DFT results

Compound & Symmetry & Method & Remark & Energy of mixing from MgMnSi and MgMnGe in the P4/nmm structure [meV/atom] & Poisson's ratio (Hill average) & Longitudinal speed of sound in a polycrystal [km/s] & Transverse speed of sound in a polycrystal [km/s] & Elastic Debye temperature [K] \\
\hline
Mn$_{4}$Mg$_{4}$Si$_{3}$Ge & I4mm, tetragonal & GGA-PBEsol & not the ground state & 1.222 & 0.267 & 6.322 & 3.567 & 476.4 \\